DFT results

sapphire (aluminum oxide), Ga-H pair (Ga_Al–H_i), charge state -1; DFT (r2SCAN); Bader charge of Al (one atom 3.7 Å from the defect's centre): 2.52 e; Bader charge of O (one atom 4.2 Å from the defect's centre): -1.68 e
monoclinic HfO2(010) between TiN(001) electrodes with 3.7 more O per nm², O atom (bonded to 1 Ti at 1.92 Å and 3 Hf at 2.19 to 2.43 Å; bonded to the added Ti; 4.2 Å into the monoclinic HfO2(010) from the electrode's outer plane) at Ti on Hf's site (3.2 Å into the monoclinic HfO2(010) from the electrode's outer plane) in a stack; PBEsol ΔSCF on r²SCAN geometries (remark: atoms' shifts narrowly missed their lab check; one small model of the interface; the oxide's binding energies are probably too high); core-level O 1s binding energy (from the Fermi level, calibrated to one measured line): 531.20 eV
reaction WH2Cp2* + O* → WH2(cyclo[CCHCHCHCH])(Cp)* + OH* on W(110); harmonic transition-state theory on r²SCAN+rVV10//rev-vdW-DF2 (remark: the same calculation in rev-vdW-DF2 missed its lab check on barriers; the barrier may be far too high, as the path may not begin at the reactant's lowest pose); log10 of the forward rate constant in s⁻¹ (200 °C, per site at unit coverages): -5.5; log10 of the forward rate constant in s⁻¹ (300 °C, per site at unit coverages): -2.2; log10 of the forward rate constant in s⁻¹ (400 °C, per site at unit coverages): 0.1; log10 of the backward rate constant in s⁻¹ (300 °C, per site at unit coverages): 2.1
reaction cyclo[CH2CH2CH2CHCH]* → cyclo[CH2CH2CHCHCH]* + H* on Si-terminated C49-TiSi2(021) (axes a < c < b); optB88-vdW//rev-vdW-DF2 (remark: the same calculation in rev-vdW-DF2 missed its lab check); activation barrier from the adsorbed reactant: 1.26 eV; energy of the transition state relative to the gas-phase reactant: 0.03 eV
polar Pca2₁ phase of HfO2 with 3.12 cat.% La and F on 1.56% of anion sites, all stresses relaxed to zero, one SQS model Hf31LaO63F, homogeneous (not domain-wall) switching with polar and spacer layers swapped; r²SCAN+rVV10 (remark: this method missed its lab check; real films switch at far lower fields); intrinsic coercive field from the path's steepest slope (forward): 16.0 MV/cm; intrinsic coercive field from the path's steepest slope (backward): 14.6 MV/cm
GaN(10-10) with OH and H coadsorbed one per site on all first-layer Ga and N atoms respectively, band of the N-H stretch of weakly hydrogen-bonded NH bonded to three Ga (6 modes per cell), A_cell = 1.0 nm²; DFT-PBEsol (remark: not checked against measurements); infrared intensity (per cell, field normal to the surface): 89 km/mol
cobalt disilicide in Fm-3m, no. 225, unsupported 3.07-nm-thick nanosheet with (111) faces, made, 30-atomic-layer slab, both surfaces Si-terminated, unrelaxed spacing of 0.77 Å to the subsurface Co layer, ordered F adlayer (8.2 atoms/nm²) on the top surface, T = 300 K, transport along [1-21]; RPBE on rescaled r²SCAN geometries (remark: not checked against measurements); ballistic conductance per width (Fermi level shifted by -0.2 eV): 30.5 G₀/nm; ballistic conductance per width (Fermi level shifted by -0.1 eV): 29.8 G₀/nm; ballistic conductance per width (Fermi level shifted by +0.1 eV): 25.8 G₀/nm; ballistic conductance per width (Fermi level shifted by +0.2 eV): 23.5 G₀/nm
dissociative electron capture by gaseous NbFCl2 to give NbFCl + Cl⁻; PBE0-D3(BJ)//ωB97X-D3(BJ) (remark: not checked against measurements); thermochemical threshold energy at 0 K: 0.87 eV
rearranged OH-terminated amorphous SiO2 after adsorption of 5.5 HF/nm², A = 1.45 nm² per surface cell; r²SCAN+rVV10 (remark: a rebuilt layer, which a real surface needn't reach; one patch of a glass that a learned potential made); mean Bader charge before the modification (lifted surface Si bonded to 3 F of the added atoms): 3.37 e; mean Bader charge after the modification (lifted surface Si bonded to 3 F of the added atoms): 3.39 e; mean length of the intact back bonds to O before the modification (lifted surface Si bonded to 3 F of the added atoms): 1.620 Å; mean length of the intact back bonds to O after the modification (lifted surface Si bonded to 3 F of the added atoms): 1.656 Å
gas-phase reaction Ru(PhEt)(tBu-dad) → Ru(tBu-dad) + PhEt, PhEt: ethylbenzene, tBu-dad: 1,4-di-tert-butyl-1,4-diazabutadiene; PBE0-D3(BJ); shortest Ru-C distance to the leaving ligand in the reactant: 2.196 Å; longest Ru-C distance to the leaving ligand in the reactant: 2.221 Å; total Wiberg-Mayer bond order to the leaving ligand: 2.01; Bader charge on the leaving ligand in the reactant: -0.24 e; electronic dissociation energy to unrelaxed fragments: 363 kJ/mol
OH-terminated amorphous TiO2 (4.1 OH nm⁻²), reaction O-H* + Ru(PhEt)(Et-chd) → O-Ru(Et-chd)(PhEt·H)* (Ru(PhEt)(Et-chd) = (1-ethyl-1,4-cyclohexadiene)(ethylbenzene)ruthenium), slab cell with a surface area of 1.46 nm²; optB88-vdW//r²SCAN+rVV10 (remark: r2SCAN+rVV10 missed its lab check on barriers; a higher saddle may lie on the way; a lower path may exist; one patch of a glass that a learned potential made; the saddle covers only part of the step); transition-state energy (relative to the separated reactants): -0.48 eV
hafnon (hafnium orthosilicate), Ge on the Hf site (Ge_Hf), charge 0, atom: O with 1 Si at 1.66 Å, 1 Ge at 1.92 Å and 1 Hf at 2.35 Å, 1.9 Å from the defect; r²SCAN ΔSCF (remark: such values missed their lab check); core-level O 1s binding-energy shift (relative to the perfect crystal): 0.42 eV; initial-state part of the O 1s shift (relative to the perfect crystal): 0.62 eV; final-state (screening) part of the O 1s shift (relative to the perfect crystal): -0.20 eV
In2O3 in the amorphous phase, In atom (bonded to 5 O at 2.05 to 2.21 Å), defect-free quenched configuration #1; HSE06 on r²SCAN geometries (remark: such values missed their lab check, which had only other elements; a learned potential made the glass; the sign means little, as η is near 1); quadrupole coupling C_Q of ¹¹⁵In: 166 MHz
amorphous In-Ga oxide (In:Ga = 1:1), O atom (bonded to 3 In and 1 Ga; 2.51 Å from the defect) at an O vacancy (charge 0; the missing O was bonded to 3 In; nearest metals In at 1.7 Å, In at 1.9 Å, In at 2.6 Å, Ga at 3.4 Å and Ga at 3.5 Å); DFT (r2SCAN) (remark: not checked against measurements; a learned potential made the glass; with the core hole its sign may differ); initial-state O 1s binding-energy shift (relative to its element's mean in the defect-free film): 0.29 eV; initial-state O 1s binding-energy shift (relative to the same atom without the defect): 0.35 eV
gaseous ZrF4(NCMe), name: (acetonitrile)tetrafluorozirconium; ωB97X-D3(BJ); Hirshfeld charge on the Zr atom: 0.90 e; Hirshfeld charge on each F atom: -0.29 e; Hirshfeld charge on the acetonitrile ligand: 0.25 e
amorphous indium gallium zinc oxide with an atomic ratio of In:Ga:Zn = 1:3:6, O atom (bonded to 1 In, 1 Ga and 2 Zn; 2.71 Å from the defect) at an O vacancy (charge +2; the missing O was bonded to 1 In and 2 Zn; nearest metals In at 2.1 Å, Zn at 2.3 Å, Zn at 3.0 Å, Ga at 3.3 Å and Zn at 3.4 Å); HSE06 on r²SCAN geometries (remark: such values missed their lab check; a learned potential made the glass; the sign means little, as η is near 1); quadrupole coupling C_Q of ¹⁷O: -2.29 MHz
Me2AlCl on Si(111) whose top Si atoms each carry one H, molecular adsorbate, areal density 0.87 nm⁻²; r²SCAN+rVV10; deformation energy of the surface: 0.03 eV; deformation energy of the adsorbate: 0.06 eV; interaction energy of the deformed adsorbate and surface: -0.53 eV; nonlocal dispersion term of the adsorption energy: -0.25 eV
MgO in Fm-3m, P migration by the interstitial mechanism, path: the lowest for long-range travel, charge +3; DFT (r2SCAN) (remark: a rival form or path lies close; not checked against measurements); migration volume (positive if pressure raises the barrier): 4.0 Å³; slope of the migration barrier with tensile biaxial strain in the (001) plane (minimum over orientations): -162 meV/%; slope of the migration barrier with tensile biaxial strain in the (001) plane (maximum over orientations): -6 meV/%; slope of the migration barrier with tensile strain under uniaxial stress along [110] (minimum over orientations): -126 meV/%; slope of the migration barrier with tensile strain under uniaxial stress along [110] (maximum over orientations): 55 meV/%
pristine TiN(100), reaction C3H9Si* + H2 → C3H10Si + H* at a full inhibitor layer of chlorotrimethylsilane (bound by SiMe3Cl → SiC3H9* + Cl*; 2.2 per nm²), in-plane cell area 1.78 nm², pressure of the gas 10 Pa; transition-state theory on r²SCAN+rVV10 (remark: this method missed its lab check on layers' densities and losses; the loss may only thin the layer); log10 of the net rate per site in s⁻¹, ignoring competing reactions (150 °C): -5.5; log10 of the net rate per site in s⁻¹, ignoring competing reactions (250 °C): -4.0; log10 of the net rate per site in s⁻¹, ignoring competing reactions (350 °C): -2.9; log10 of the net rate per site in s⁻¹, ignoring competing reactions (450 °C): -2.1
Ru(0001) with a terrace F coverage of 1.0 nm⁻², etch step *RuO2F + *F → RuO2F2(g) (the Ru is an adatom, and takes F from the terrace), A = 1.01 nm² per surface cell; transition-state theory on RPBE//r²SCAN+rVV10 (remark: not checked against measurements; a higher saddle may lie on the way; the products lie above the transition state); log10 of the rate constant of crossing the barrier in s⁻¹ (25 °C): 9.1; log10 of the rate constant of crossing the barrier in s⁻¹ (250 °C): 10.8; log10 of the rate constant of crossing the barrier in s⁻¹ (600 °C): 11.7
the gas-phase insertion SiBr4 + SiCl2 → SiBr3SiBrCl2; transition-state theory with Eckart tunneling on CCSD(T)//ωB97X-D3(BJ) (remark: the same calculation in ωB97M-V missed its lab check on rates; may be far slower at low pressure; its basis overbinds saddles with such heavy atoms, so the barrier is probably too low); log10 of the rate constant in cm³ molecule⁻¹ s⁻¹ (100 °C, high-pressure limit): -21.6; log10 of the rate constant in cm³ molecule⁻¹ s⁻¹ (200 °C, high-pressure limit): -20.2; log10 of the rate constant in cm³ molecule⁻¹ s⁻¹ (300 °C, high-pressure limit): -19.2; log10 of the rate constant in cm³ molecule⁻¹ s⁻¹ (400 °C, high-pressure limit): -18.6
the aqueous cleavage of the Ga-N bond of Ga(OH)2(H2O)-NHGa(OH)2(H2O) (a cluster model of GaN) by HF2⁻, 3 further explicit waters, etchant at 1 mol/L, a path on which the metal first binds the new group; ωB97M-V/C-PCM//B3LYP-D4 (remark: this method missed its lab check; includes the metal's uptake of water; the metal may hold too few waters; forms with a further bridge, which can be much lower, were left out); Gibbs energy of the reactant complex relative to the separated reactants (25 °C): 0.2 kJ/mol; Gibbs energy of the first transition state relative to the separated reactants (Ga-F forms, 25 °C): 8.1 kJ/mol; Gibbs energy of the first intermediate relative to the separated reactants (with the bond whole and a new group other than water on the metal, 25 °C): -19.5 kJ/mol; Gibbs energy of the second transition state relative to the separated reactants (Ga-F forms and 2 H transfers, 25 °C): -9.0 kJ/mol; Gibbs energy of the second intermediate relative to the separated reactants (with the bond whole and a new group other than water on the metal, 25 °C): -45.2 kJ/mol; Gibbs energy of the third transition state relative to the separated reactants (Ga-N breaks, 25 °C): 12.9 kJ/mol
protolytic elimination of HF from AlF3 + HCl to form AlClF2 in the gas phase; CCSD(T)//ωB97X-D3(BJ) (remark: the same calculation in ωB97M-V missed its lab check on activation energies; the saddle lies below the separated products); activation enthalpy at 298 K (from separated reactants, singlet path): -16.7 kJ/mol
a-InGaZnO4:Cl_i, at a site where it is a chloride anion at net charge -1, Cl bound to neighboring Zn at 2.35 Å and In at 2.49 Å, electron chemical potential at the CBM, μ_Cl = ½μ(Cl2); DD-PBE0 (remark: a learned potential made the glass; not checked against measurements; one site in one model); formation energy (charge -1): -1.47 eV
[Ni(C2H6NO)(H2O)4]⁺ in aqueous solution, octahedral, triplet, ligand bound by 1 alcohol O and 1 amine N; ligand, in any protonation state: ethanolamine; ωB97M-V/SMD//B3LYP-D4 with no outer waters; Wiberg bond order from Ni to the ligand's alcohol O: 0.28; Wiberg bond order from Ni to the ligand's amine N: 0.23; lowest Wiberg bond order from Ni to water: 0.13; highest Wiberg bond order from Ni to water: 0.14
w-GaN:Y with Y at 8.33% of cation sites, (0001) epitaxial film, biaxial strain of -2%, alloy modelled by one Ga44Y4N48 SQS, spatially uniform P reversal passing through hexagonal BN-like layers; DFT (LDA); spontaneous polarization (half the charge switched along c): 138.8 μC/cm²
Rh8Zn5B4 in Cmmm, r2SCAN structure, axes c < a < b; LAK; mean Fermi velocity: 6.01 ×10⁵ m/s
RhAl in Pm-3m, free-standing 0.48 nm diameter [100] nanowire, 4 atoms per repeat, as Al2Rh2; PBEsol on rescaled r²SCAN geometries; density of states at the Fermi level: 0.643 states/(eV atom)
chlorinated monoclinic HfO2(-111), with 2.3 terminal Cl and 6.9 bridging Cl per nm², recoil ejection of Cl from the surface, kick 25° from the outward normal at a random open azimuth to the Cl atom, which has 1 Cl-Hf bond to the surface and is outermost, 1.31 nm² cell at 0 K; r²SCAN molecular dynamics (remark: not checked against measurements; the fragment may still share charge with the slab where its flight was stopped); outward kinetic energy left to the Cl once it has escaped (estimated after a recoil of 6.091 eV): 0.16 eV
rutile TiO2 with 1 Al for Ti and 1 Ta for Ti in 8 formula units, lowest arrangement found, (110) film at +2% biaxial strain, space group P1, the ideal rutile cell's axes a ≤ b; DFT-PBEsol (remark: the same calculation in r2SCAN+rVV10 missed its lab check; for one orientation of the dopants; the cell is polar, so this may be a frozen ferroelectric's response; r2SCAN+rVV10 missed a lab check of how strain shifts anatase's soft mode; undoped rutile TiO2 comes out much too soft); soft-mode frequency along a: 42 cm-1; soft-mode frequency along b: 42 cm-1; soft-mode frequency along c: 71 cm-1; soft-mode share of the ionic permittivity along a: 0.10; soft-mode share of the ionic permittivity along b: 0.48; soft-mode share of the ionic permittivity along c: 0.55
aqueous cleavage of the Si-Si bond of Si(OSiH3)(SiH3)2-SiH3 (a cluster model of silicon under its native oxide) by HF, with 3 extra explicit water molecules and 1 M etchant, via an associative route; ωB97M-V/C-PCM//B3LYP-D4 (remark: this method missed its lab check); Gibbs energy barrier at 25 °C (largest rise from the reactants or any minimum reached first): 109.3 kJ/mol; log10 of the Eyring rate per bond in s⁻¹ (25 °C, 1 mol/L of etchant): -6.4
dissociation of adsorbed CH3NC into adsorbed CH2NC and H on the Al/Co-terminated CoAl(110) surface; rev-vdW-DF2; C-H distance in the transition state (breaking bond): 1.70 Å; magnitude of the transition state's imaginary frequency (rigid slab): 781 cm-1; net Bader charge on the adsorbate in the transition state: -1.08 e; zero-point correction to the forward barrier: -0.20 eV